Simulation summary

compound	method	remark	formation energy [eV/atom]
a-GeSiSe (atomic ratio Ge:Si:Se = 10:17:73)	r2SCAN+D3	a learned potential made the glass	-0.249
a-La–Si–Sc–O–N (15.1 at.% La, 14.7 at.% Si, 11 at.% Sc, 40.9 at.% O and 18.4 at.% N)	r2SCAN	a learned potential made the glass	-2.810
a-Si–Y–Al–O–N (22.3 at.% Si, 14.2 at.% Y, 1.9 at.% Al, 47.4 at.% O and 14.2 at.% N)	r2SCAN	a learned potential made the glass	-2.796
amorphous Si75Al25 oxynitride with 25% N	r2SCAN	a learned potential made the glass	-2.389
a-Al–Si–O–N (19.7 at.% Al, 18.2 at.% Si, 54 at.% O and 8.1 at.% N)	r2SCAN	a learned potential made the glass	-2.719
amorphous Si78Mg15Y7 oxide	r2SCAN	a learned potential made the glass	-2.971
amorphous Al60Si40 oxynitride with 35% N	r2SCAN	a learned potential made the glass	-2.304
a-GeSiSeS (atomic ratio Ge:Si:Se:S = 29:10:20.7:40.3)	r2SCAN+D3	a learned potential made the glass	-0.332